Calculated properties

At the Boltzmann equation in r²SCAN level, Ca2Zr3O8 (space group C2/m) shows a coherence fraction κC/(κP + κC) at 300 K from r2SCAN BTE calculations of 5.98 %, a max-to-min anisotropy ratio of the phonon thermal conductivity at 300 K from r²SCAN BTE calculations of 1.58, a minimum over directions of the lattice thermal conductivity κl at 300 K from r2SCAN Boltzmann transport of 4.65 W/(m·K), a r2SCAN average phonon linewidth-to-frequency ratio at 300 K of 2.1 % and a r2SCAN BTE lattice thermal conductivity at 300 K, averaged over x, y and z of 6.25 W/(m·K).